DFT results

Compound & Space group & Case & Method & Result & experiment \\
\hline
HfSnGe2O8 & Cm, monoclinic & - & HSE03 & calculated band-gap energy 4.1 eV & - \\
face-centered cubic palladium & - & ε = +1.6% along [111], all other strain components zero & BLYP & D(E) averaged from about 0.2 eV below to about 0.2 eV above EF 2.528 states/eV per atom; Fermi-surface average of vF 2.501 10⁵ m/s; directionally averaged bare plasma frequency 6.429 eV; intraband plasma frequency ωp (E ∥ ab) 6.497 eV; free-carrier plasma energy in the c direction 6.292 eV; direction-averaged resistivity scaling figure of merit (ρ0λ) 4.911 10⁻¹⁶ Ω m² & unstrained Pd (Fm-3m): plasma energy = 5.5 eV, plasma energy = 5.67 eV (from infrared Drude fit, optical) \\
Ba3Li2Zn & P4/mmm, tetragonal & - & r2SCAN meta-GGA & (ρλ)_c 21.04 10⁻¹⁶ Ω m² & - \\
ZrTi3Si4 & Cm, monoclinic & uniaxial strain ε = +1% along [100] & MACE-MPA-0 (machine-learned potential) & strain energy per atom 0.683 meV per atom; uniaxial stress (tension positive) 1.408 GPa & - \\